According to DFT (r2SCAN), SrPtCu (Imma) has an energy of formation of -0.55 eV/atom. According to DFT (r2SCAN), Pt4SiB (C2/m) has an energy of formation of -0.50 eV/atom. At the DFT (r2SCAN) level, Cu3NiSe4 (P-43m) shows an energy of formation of -0.21 eV/atom. According to r²SCAN+U+rVV10, CsBiVI6 (P312) has an energy of formation of -0.84 eV/atom. According to r²SCAN+U+rVV10, SrFeCl4 (I4122) has an energy of formation of -1.96 eV/atom. According to r²SCAN+rVV10, OsClF3 (P-1) has an energy of formation of -1.56 eV/atom. At the DFT (r2SCAN) level, MnRh6Al5 (Cmmm) shows an energy of formation of -1.08 eV/atom. According to r²SCAN+rVV10, C6H7NO2S (Pc) has an energy of formation of -0.26 eV/atom. According to DFT (r2SCAN), Ag5SbS6 (C2/m) has an energy of formation of -0.13 eV/atom. At the DFT (r2SCAN) level, Ni9Sn2S2 (I-4m2) shows an energy of formation of -0.24 eV/atom. At the DFT (r2SCAN) level, EuZn13 (Fm-3c) shows an energy of formation of -0.22 eV/atom. According to DFT (r2SCAN), Nb2Cr3Ir (P63/mmc) has an energy of formation of -0.11 eV/atom. At the DFT (r2SCAN) level, PdCu2Ag (Fm-3m) shows an energy of formation of -0.03 eV/atom. According to DFT (r2SCAN), ScZr14Ti (Amm2) has an energy of formation of 0.07 eV/atom. At the DFT (r2SCAN) level, Zr2Ni2Bi (P4/mbm) shows an energy of formation of -0.42 eV/atom. According to r²SCAN+rVV10, Bi2CuUS6 (R3) has an energy of formation of -0.76 eV/atom. At the DFT (r2SCAN) level, Fe2Ni3Al (Cmmm) shows an energy of formation of -0.25 eV/atom. At the DFT (r2SCAN) level, ScCo4Sn2Ge4 (I-42m) shows an energy of formation of -0.16 eV/atom. According to DFT (r2SCAN), TaPd8Au2 (C2/m) has an energy of formation of -0.29 eV/atom. At the r²SCAN+U level, Mg4Co5Te3O18 (C2/c) shows an energy of formation of -1.78 eV/atom. According to DFT (r2SCAN), FrTaB2O6 (Pmn21) has an energy of formation of -2.77 eV/atom. According to DFT (r2SCAN), Sr4Pd2Ag5 (P2/m) has an energy of formation of -0.34 eV/atom. At the DFT (r2SCAN) level, CaIr5Zn7 (Imm2) shows an energy of formation of -0.30 eV/atom. At the DFT (r2SCAN) level, CuNbO3 (P21/c) shows an energy of formation of -2.10 eV/atom.